Calculated properties

Crystal; Symmetry; System; Functional; Remark; Result; experimental value
1T-hafnium(IV) sulfide; P3̄m1; N dopant on a S site, under +3% of biaxial strain in the (0001) plane, 16.7% N; PBE+D3(BJ); -; "computed widest DOS gap near the Fermi level EF 1.697 eV; computed highest occupied to lowest unoccupied eigenvalue gap 0.000 eV"; undoped HfS2 (P-3m1): band gap 1.9 eV
GeSiN₂O; Cm; neutral missing N atom (next to 2 Ge and 1 Si), 30-atom cell; HSE06@PBE; -; "computed widest DOS gap near the Fermi level EF 1.867 eV; computed highest occupied to lowest unoccupied eigenvalue gap 1.086 eV; cell spin magnetic moment 1 μ_B; largest on-site spin moment 0.120 μ_B"; -
ordered Sn₀.₂₅Si₀.₇₅C; P4̄3m; neutral missing C atom, 32-atom cell; GGA-PBE; doubtful: the moment doesn't fit the electron count, so bands are partly filled on this k-mesh; "computed widest DOS gap near the Fermi level EF 0.956 eV; computed highest occupied to lowest unoccupied eigenvalue gap 0.000 eV"; -
strontium nitride chloride; R3̄m; neutral missing Cl atom, under +1% of biaxial strain in the (0001) plane, 28-atom cell; GGA-PBEsol; -; "computed widest DOS gap near the Fermi level EF 0.590 eV; computed highest occupied to lowest unoccupied eigenvalue gap 0.398 eV"; -
Sc₄In₃N₇; C2/m; S dopant on a N site (site 3 of 4), 1 in 14; GGA-PBE; -; "computed widest DOS gap near the Fermi level EF 1.335 eV; computed highest occupied to lowest unoccupied eigenvalue gap 0.000 eV"; -
cristobalite-like boron orthophosphate; -; neutral missing P atom, 30-atom cell; HSE06@PBE; -; "computed widest DOS gap near the Fermi level EF 5.649 eV; computed highest occupied to lowest unoccupied eigenvalue gap 1.790 eV; cell spin magnetic moment 1 μ_B; largest on-site spin moment 0.118 μ_B"; -
ordered Sr₀.₅Ca₀.₅F₂; R3̄m; under -1.5% of biaxial strain in the (0001) plane ({111} on the underlying cubic axes); r²SCAN; -; "computed widest DOS gap near the Fermi level EF 7.810 eV; computed highest occupied to lowest unoccupied eigenvalue gap 7.810 eV"; -
NaMgBO3; C2/c; Ge substituting for B, 25% Ge; PBE0@PBE; -; "computed widest DOS gap near the Fermi level EF 2.752 eV; computed highest occupied to lowest unoccupied eigenvalue gap 2.341 eV; cell spin magnetic moment 1 μ_B; largest on-site spin moment 0.147 μ_B"; -